DFT results

1. wurtzite-structure GaN with 50% of its cation sites occupied by Sc, biaxially strained (+2%) (0001) film, single Ga₂₄Sc₂₄N₄₈ SQS, coherent polarization reversal through the layered hexagonal phase: r²SCAN (remark: not checked against measurements) switching barrier 103.4 meV per formula unit, energy of the reversed state relative to the start, with the dopants left in place 2.2 meV per formula unit
2. ReO₂⁺ formation from gaseous ReO₂Cl⁺ by neutral loss of Cl: ωB97M-V//ωB97X-D3(BJ) (remark: not checked against measurements; a ground state's spin is unsure) dissociation energy at 0 K 4.20 eV
3. gas-phase reaction MoCl6 + NH3 → MoCl5(NH2) + HCl: CCSD(T)//PBE0-D3(BJ) (remark: not checked against measurements) reaction enthalpy at 298 K -25.1 kJ/mol
4. cation-codoped polar orthorhombic Hf₀.₅Zr₀.₅O₂ containing Lu (6.25% of cation sites) and Ta (6.25% of cation sites), σ = 0, single SQS configuration, Hf₁₄Zr₁₄Lu₂Ta₂O₆₄: r2SCAN+rVV10 density 8.533 g/cm³, effective polar phonon frequency 306 cm-1
5. cyclo[C(CH₂CH₃)(SiH)CHCHCHCH](ad) → C2H5C5H4(ad) + SiH(ad) on NiSi₂(111) (Si-terminated): r2SCAN+rVV10//rev-vdW-DF2 (remark: not checked against measurements) reaction energy (each species adsorbed separately) 0.21 eV
6. a-SiC:H with 42 at.% H (modeled as Si₄₀C₄₄H₆₀), reaction Si-Si + HF → Si-F + H-Si of one molecule with one Si-Si bond, one representative bond, r = 2.21 Å, attacked atom Si (neighbors H ×1, C ×2, Si ×1), leaving atom Si (neighbors C ×3, Si ×1, angles to the bond 88°/100°/115°): r2SCAN+rVV10 (remark: the glass is a bond-switching model) zero-point correction to the energy of the molecule beside the bond before it reacts (relative to the free gas and the empty glass) 0.06 eV
7. benzotriazole adsorbed on hydroxylated monoclinic ZrO2(-111), with 4.5 bridging OH per nm², coverage 0.75 per nm², intact: r2SCAN+rVV10 (remark: at best metastable, as a reacted form is lower in r2SCAN+rVV10; a bond of the surface opens) net Bader charge on the adsorbate -0.01 e, vacuum level shift on adsorption -0.48 eV
8. exchange reaction SiHCl₃(g) + TiCl₄(g) → SiCl₄(g) + TiHCl₃(g): ωB97X-D3(BJ) Si-H distance (reacting bond in the first reactant) 1.47 Å, Si-H Mayer bond order (reacting bond in the first reactant) 0.94, Hirshfeld charge on the Si in the first reactant 0.35 e, Ti-Cl distance (reacting bond in the second reactant) 2.16 Å, Ti-Cl Mayer bond order (reacting bond in the second reactant) 1.20, Hirshfeld charge on the Ti in the second reactant 0.42 e
9. germanium dangling bond with three silicon neighbors near the interface between SiO₂ and relaxed Si₀.₇₅Ge₀.₂₅(001), 0.5 Å into the Si0.75Ge0.25 from interface 2, total charge 0, reaction: Ge• + H2 → Ge-H + H: r²SCAN (remark: one path at one site in one model; the same calculation in HSE06 missed its lab check) energy of the initial state relative to the neutral dangling bond alone and H2 in the gas -0.01 eV, reaction energy from separated reactants to separated products 1.50 eV
10. CH₃CH(CH₂)NCHCNCCH₂* → CH₃CH(CH₂)NCHCNC* + CH₂* on Ni-terminated δ-Ni₂Si(100) (lattice parameters b < a < c): optB88-vdW//rev-vdW-DF2 (remark: the same calculation in rev-vdW-DF2 missed its lab check) activation barrier from the adsorbed reactant 1.45 eV
11. Cd on W's site in free-standing monolayer 2H-WSe2: r2SCAN+rVV10+SOC (remark: such values missed their lab check) transition level above valence band (-1/-2) 1.71 eV, transition level below conduction band (-1/-2) -0.30 eV, transition level relative to the vacuum level (-1/-2) -3.38 eV
12. indium nitride (InN) (P6₃mc), substitutional Si solute on the N site at the (0001) growth fault (I1), charge state -1: HSE06 on r2SCAN geometries (remark: not checked against measurements) segregation energy (on the site nearest the fault plane, negative if bound, from the side of the polar fault on which the guest's energy is lower) -0.097 eV
13. a-SiO₂ (4.1 OH/nm²), band of the O-H stretch of hydrogen-bonded OH bonded to Si (the higher in wavenumber of 2 such; one mode per cell) at the reacting site after the step O-H* + O-Hf(C5H5)(NMe2)2* → (O)2Hf(C5H5)(NMe2)* + HNMe2 (earlier: HfCp(NMe2)3 binds at O-H and loses NMe2 as HNMe2), A_cell = 1.5 nm²: r2SCAN+rVV10 (remark: not checked against measurements; one small patch, and a learned potential made the glass; the product may have lower forms) infrared intensity (per cell, field normal to the surface) 15 km/mol
14. the gas-phase dissociative ionization e⁻ + InMe2(OAc) → InMe2 + OAc⁺ (rearranged) + 2 e⁻: PBE0-D3(BJ)//ωB97X-D3(BJ) (remark: not checked against measurements) thermochemical threshold energy at 0 K 12.22 eV
15. cubic Dy₂O₃, N at an interstitial site (Nᵢ), under the most favourable growth conditions for the dopant, Δμ_N = -1.03 eV relative to the elemental phase: r2SCAN with HSE06 band edges (remark: a lower state may be missing; the guest's 4f shell is frozen; not checked against measurements) formation energy with Fermi level in mid gap 4.94 eV
16. H interstitial in amorphous In-Ga-O (In:Ga = 3:1), sample mean, EF at the conduction-band edge, referenced to ½H₂: HISS (remark: a learned potential made the glass; not checked against measurements) formation energy at the most stable site (charge +1) -1.04 eV, formation energy at the most stable site (charge -1, counting only the hydride at -1) 0.54 eV
17. AlCp adsorbed on Al/Rh-terminated RhAl(110): rev-vdW-DF2 zero-point energy change on adsorption 0.05 eV, net Bader charge on the adsorbate 1.00 e, work function change on adsorption (one adsorbate per 1.01 nm²) -0.80 eV, highest harmonic wavenumber of the adsorbate 3158 cm-1
18. a-InGaZnO (In:Ga:Zn = 1:3:2), Ga atom (neighbours O at 1.86, 1.88, 1.88 and 1.94 Å; nearest metal Ga at 3.04 Å; 3.99 Å from the defect) at an O vacancy holding one H (charge 0; as H on metal; the missing O was bonded to 1 Ga and 3 Zn; nearest metals Zn at 1.4 Å, Ga at 1.8 Å, Ga at 3.2 Å, Zn at 3.4 Å and Ga at 3.6 Å): LAK on r2SCAN geometries (remark: not checked against measurements; a learned potential made the glass; the isotropic part lacks core polarization; this form is never the stable one in HSE06) isotropic ⁶⁹Ga hyperfine coupling 45.6 MHz, principal ⁶⁹Ga hyperfine value (smallest in size) 43.5 MHz, principal ⁶⁹Ga hyperfine value (middle in size) 43.9 MHz, principal ⁶⁹Ga hyperfine value (largest in size) 49.2 MHz
19. nitrogen substituting for oxygen in amorphous indium gallium zinc oxide (In:Ga:Zn = 1:4:1), O site, first coordination shell in the undefected structure: 2 Ga (1.81, 1.91 Å) + 1 In (2.12 Å): HSE (remark: a learned potential made the glass; not checked against measurements, and a related check on crystals missed; a single hole may be bound too weakly; one site in one model) transition level below conduction band (+1/0) 0.94 eV, transition level below conduction band (0/-1) 1.19 eV, transition level above valence band (+1/0) 1.82 eV, transition level above valence band (0/-1) 1.57 eV
20. SiMe2Cl2 adsorbed on bare Ge(100), with buckled dimers (p(2×2)), molecularly adsorbed at 0.78 per nm²: RPBE-D3//r2SCAN+rVV10 (remark: the same calculation in r2SCAN+rVV10 missed its lab check; at best metastable, as a reacted form is lower in r2SCAN+rVV10) adsorption energy (negative if bound) -0.42 eV
21. a-InGaZnO (In:Ga:Zn = 2:2:1), O atom (bonded to 1 In, 1 Ga and 2 Zn at 1.89 to 2.39 Å), no defects, quench #4: LAK on r2SCAN geometries (remark: such values missed their lab check; a learned potential made the glass) quadrupole coupling C_Q of ¹⁷O -2.22 MHz
22. amorphous In-Ga-Zn oxide (In:Ga:Zn = 1:3:6), O atom (bonded to 1 Ga and 2 Zn at 1.83 to 1.95 Å), defect-free, quenched sample 3: HSE06 on r2SCAN geometries (remark: such values missed their lab check; a learned potential made the glass) quadrupole coupling C_Q of ¹⁷O 4.79 MHz
23. decomposition of chemisorbed or physisorbed CH₃CHCH to surface-bound CH₂CHCH and H on Ni/Si-terminated NiSi(111): optB88-vdW//rev-vdW-DF2 (remark: not checked against measurements) reaction energy (each species adsorbed separately) 0.13 eV
24. gaseous CH3CH2CH2CH3: PBE0-D3(BJ) dipole moment 0.00 D, HOMO energy -8.96 eV, calculated HOMO-LUMO gap 8.87 eV, zero-point energy 346.6 kJ/mol, standard entropy at 298 K 300 J/(mol K)
25. SiCl₄* → SiCl₃* + Cl* on O-precovered, Si-terminated tetragonal MoSi₂(112) (12.1 O/nm²), lateral cell area: 1.24 nm²: RPBE//rev-vdW-DF2 (remark: the surface itself rearranges; the layer has a lower arrangement that the search missed; may include a further rebuilding of the surface; the reactant is unbound in this method, so this means little) activation barrier from the adsorbed reactant 1.36 eV
26. a-Ga-Zn-O (cation ratio Ga:Zn = 1:2), H atom (neighbours Zn at 1.61 Å (which has 3 O), Zn at 1.68 Å (3 O); nearest O at 2.61 and 2.89 Å) at an O vacancy holding one H (charge 0; as H on metal; the missing O was bonded to 1 Ga and 3 Zn; nearest metals Ga at 2.0 Å, Zn at 2.0 Å, Zn at 2.3 Å, Zn at 2.6 Å and Ga at 3.5 Å): HSE06 on r2SCAN geometries (remark: not checked against measurements; a learned potential made the glass; this form is never the stable one in HSE06) isotropic ¹H hyperfine coupling 21.8 MHz, principal ¹H hyperfine value (smallest in size) 15.7 MHz, principal ¹H hyperfine value (middle in size) 16.5 MHz, principal ¹H hyperfine value (largest in size) 33.3 MHz
27. the gas-phase ion-pair formation e⁻ + Hf(NMe2)(OMe) → Hf(OMe)⁺ + NMe2⁻ + e⁻: r2SCAN-D4//ωB97X-D3(BJ) (remark: not checked against measurements) thermochemical threshold energy at 0 K 9.28 eV
28. Si, vacancy next to Cl at an interstitial site (Vac_{Si}–Clᵢ), net magnetization 1 μB (q = +2), 0 μB (q = +1): DD-r2SCAN (remark: may be a broken-symmetry spin state; such values missed their lab check) emission width at 0 K (electron capture at charge +2) 0.08 eV
29. I adatom on Al-terminated Al₃Ti(110): rev-vdW-DF2 zero-point energy change on adsorption 0.01 eV, net Bader charge on the adsorbate -0.71 e, work function change on adsorption (one adsorbate per 1.4 nm²) 0.14 eV, highest harmonic wavenumber of the adsorbate 104 cm-1
30. a-InGaZnO (In:Ga:Zn = 10:1:1), O atom (bonded to 3 In and 1 Ga; 3.81 Å from the defect) at interstitial H (charge -1; as a hydroxyl; nearest metals Ga at 2.4 Å, In at 2.4 Å, Zn at 2.6 Å, In at 2.8 Å and In at 3.1 Å): HSE06 on r2SCAN geometries (remark: such values missed their lab check; a learned potential made the glass; metals trap two of the electrons, and in HSE06 such forms are almost never as stable as charge +1; includes a lasting rearrangement of the glass) quadrupole coupling C_Q of ¹⁷O -2.12 MHz
31. intermetallic NiAl (Pm3̄m), freestanding 0.74-nm-thick (111)-oriented thin film, 9 atomic layers thick, Al-terminated top and bottom, top side covered with 7.1 ordered N adatoms per nm², current in the [12̄1] direction at 300 K: RPBE on rescaled r2SCAN geometries (remark: not checked against measurements) ballistic conductance per width 6.62 G₀/nm, ballistic conductance per cross-sectional area 0.677 ×10¹⁵ S/m², ratio to the bulk's ballistic conductance per area 0.667, ratio to the bulk's conductivity (at the same constant relaxation time) 0.400, ratio to the clean film's ballistic conductance (along the same crystal direction) 0.673
32. surface-hydroxylated m-HfO₂(1̄11) (2.3 OH_t and 2.3 OH_br per nm²), C atom (bonded to 3 H and Al) of intact adsorbed AlMe2(OiPr), adsorbate coverage of 0.76 per nm²: r2SCAN on r2SCAN+rVV10 geometries Bader charge of C (ground state) -0.64 e, Bader charge of C (with the core hole, counting its charge) -1.30 e, adsorbate's gain of Bader electrons with the core hole (which overstates the charge transfer) 0.14